With ωB97M-V//r²SCAN+rVV10, we obtain for the ZrCl<sub>4</sub> + bare rutile TiO<sub>2</sub>(110) system (molecular adsorption, coverage 0.87 nm⁻²) (remark: not checked against measurements; depends on the slab's thickness; at best metastable, as a reacted form is lower in r2SCAN+rVV10) an adsorption energy (negative if bound) of -2.41 eV.
Calculations on an antipolar Pbca HfO<sub>2</sub> (010) slab in vacuum (6 cation layers) (Miller indices referred to a 10.0 × 5.2 × 5.0 Å cell, 2 H<sub>2</sub>O adsorbed per 50 Å² surface cell on each side) with one-shot HSE06 on r²SCAN+rVV10 orbitals and geometries (remark: the same calculation in r2SCAN+rVV10 missed its lab check) yield a surface energy per unit area (mean of both faces, relative to the crystal and free H2O at 0 K) of 0.4 J m-2 and an adsorption energy per H<sub>2</sub>O relative to the bare film (negative if favorable) of -2.102 eV.